First-principles data

At the r2SCAN+rVV10 level, the reaction O-H* + O-Cu(hfac)* → (O)2Cu* + Hhfac (later ligand exchange; following O-H* + Cu(hfac)2 → O-Cu(hfac)* + Hhfac; the grafted Cu is bonded to one O and one OH of the surface) on amorphous SiO$_2$ with an areal OH density of 4.1 groups/nm² (1.45 nm² cell) (remark: one patch of a glass that a learned potential made) shows a ZPE correction to E$_a$ of -0.03 eV.